Calculated properties

Compound, Symmetry, Functional, Result
cerium yttrium oxide (Ce9YO20), "P-1, No. 2", DFT (r2SCAN), formation enthalpy -3.63 eV per atom
potassium rhodium iridium oxide (K3Rh2IrO6), "C2/m, No. 12", DFT (r2SCAN), "a-axis hole mass mh,a 4.4 m_e; hole effective mass along the b axis 4.4 m_e"
strontium zinc selenide (Sr2ZnSe3), "Pnma, No. 62", r2SCAN+rVV10, electron effective mass along [010] 0.20 m_e; a-axis electron effective mass 0.48 m_e; electron effective mass me* along the c direction 1.4 m_e
Li2Sn(OH)6, "P21/c, No. 14", hybrid DFT (HSE06), computed electronic band gap 5.92 eV